First-principles data

- trigonal PbSnBr$_{6}$ (space group P312, No. 149): r2SCAN+D3(BJ) calculated band gap 1.76 eV
- hexagonal cadmium(II) selenide (space group P6$_{3}$mc, No. 186), on the lattice of CdS: PBEsol mean electron effective mass 0.07 electron masses [measured: unstrained CdSe (wurtzite, P63mc): electron mass 0.13 m_e (300 K)]